Computed values

monoclinic S$_{3}$SbSc$_{6}$Se$_{2}$ in C2/m was studied in DFT-r2SCAN, where its plasma frequency equals 3.25 eV, its rms Fermi velocity equals 4.38 ×10⁵ m/s, its resistivity times mean free path equals 22.0 ×10⁻¹⁶ Ω m², its lowest plasma frequency equals 2.49 eV, its highest plasma frequency equals 3.68 eV and its resistivity times mean free path along best axis equals 18.1 ×10⁻¹⁶ Ω m². Within DFT-r2SCAN, tetragonal La$_{2}$Pd$_{3}$RhSn$_{4}$ in P$\bar{4}$m2 is found to have a plasma frequency of 4.07 eV, a rms Fermi velocity of 4.81 ×10⁵ m/s, a resistivity times mean free path of 15.2 ×10⁻¹⁶ Ω m², a lowest plasma frequency of 2.86 eV, a highest plasma frequency of 4.55 eV and a resistivity times mean free path along best axis of 11.9 ×10⁻¹⁶ Ω m². tetragonal AuGaZr$_{2}$ in P4/mmm was studied in DFT-r2SCAN, where its plasma frequency equals 4.93 eV, its rms Fermi velocity equals 4.51 ×10⁵ m/s, its resistivity times mean free path equals 10.1 ×10⁻¹⁶ Ω m², its lowest plasma frequency equals 3.54 eV, its highest plasma frequency equals 5.49 eV and its resistivity times mean free path along best axis equals 7.82 ×10⁻¹⁶ Ω m². Within r2SCAN+U, monoclinic GaO$_{2}$V in C2/m is found to have a plasma frequency of 2.03 eV, a rms Fermi velocity of 5.79 ×10⁵ m/s, a resistivity times mean free path of 74.3 ×10⁻¹⁶ Ω m², a lowest plasma frequency of 0.64 eV, a highest plasma frequency of 2.72 eV and a resistivity times mean free path along best axis of 40.4 ×10⁻¹⁶ Ω m².